First-principles data

rhombohedral Y<sub>3</sub>AlO<sub>6</sub> in #148
functional: r²SCAN
isochoric specific heat at 298 K: 0.495 J/(g K)

monoclinic Cu<sub>2</sub>ZnSiSe<sub>3</sub>S in #8
functional: r²SCAN
isochoric specific heat at 298 K: 0.374 J/(g K)

rhombohedral MnTiF<sub>6</sub>·6H<sub>2</sub>O in #148
functional: r2SCAN+U+rVV10
isochoric specific heat at 298 K: 1.19 J/(g K)

chalcopyrite ZnSnAs2 in I-42d
functional: r2SCAN+rVV10
isochoric specific heat at 298 K: 0.282 J/(g K)

rhombohedral Sr<sub>7</sub>Zr(BO<sub>3</sub>)<sub>6</sub> in #148
functional: r²SCAN
isochoric specific heat at 298 K: 0.519 J/(g K)

Cs3V2Br9 in P63/mmc
functional: r2SCAN+U+rVV10
isochoric specific heat at 298 K: 0.277 J/(g K)

LiInGeO4 in Pnma
functional: r²SCAN
isochoric specific heat at 298 K: 0.509 J/(g K)

rhombohedral ScH<sub>2</sub>Br in #166
functional: r2SCAN+rVV10
isochoric specific heat at 298 K: 0.451 J/(g K)

defect chalcopyrite MgGa<sub>2</sub>Se<sub>4</sub>
functional: r2SCAN+rVV10
isochoric specific heat at 298 K: 0.340 J/(g K)

rhombohedral MnO6Ti2Zn in R3
functional: r2SCAN+U
isochoric specific heat at 298 K: 0.612 J/(g K)

monoclinic ZnScMo<sub>3</sub>O<sub>8</sub> in #9
functional: r2SCAN+U
isochoric specific heat at 298 K: 0.470 J/(g K)

orthorhombic Cd<sub>2</sub>Nb<sub>2</sub>O<sub>7</sub> in #46
functional: r²SCAN
isochoric specific heat at 298 K: 0.420 J/(g K)

tetragonal Ca<sub>2</sub>BeGe<sub>2</sub>O<sub>7</sub> in #113
functional: r²SCAN
isochoric specific heat at 298 K: 0.615 J/(g K)

K2Te2O5 in P21/c
functional: r²SCAN
isochoric specific heat at 298 K: 0.449 J/(g K)

orthorhombic HgCdS<sub>2</sub> in #33
functional: r2SCAN+rVV10
isochoric specific heat at 298 K: 0.247 J/(g K)

Ba2MgP2 in Cmc21
functional: r2SCAN+rVV10
isochoric specific heat at 298 K: 0.325 J/(g K)

rhombohedral Zn<sub>5</sub>TeSe<sub>4</sub> in #160
functional: r²SCAN
isochoric specific heat at 298 K: 0.308 J/(g K)

trigonal Ho<sub>2</sub>O<sub>2</sub>(CN<sub>2</sub>) in #164
functional: r²SCAN
isochoric specific heat at 298 K: 0.314 J/(g K)

liebenbergite (Ni<sub>2</sub>SiO<sub>4</sub>)
functional: r2SCAN+U
isochoric specific heat at 298 K: 0.581 J/(g K)

Cd(H2PO4)2·2H2O in P21/c
functional: r2SCAN+rVV10
isochoric specific heat at 298 K: 0.749 J/(g K)

tetragonal Ag<sub>2</sub>BeGeSe<sub>4</sub> in #82
functional: r²SCAN
isochoric specific heat at 298 K: 0.300 J/(g K)

AgCu2NbSe4 in P-42m
functional: r2SCAN+rVV10
isochoric specific heat at 298 K: 0.293 J/(g K)

rhombohedral Rb<sub>4</sub>La<sub>3</sub>YS<sub>8</sub> in #166
functional: r2SCAN+rVV10
isochoric specific heat at 298 K: 0.343 J/(g K)

Cs2RbMn2F7 in I4/mmm
functional: r2SCAN+U
isochoric specific heat at 298 K: 0.466 J/(g K)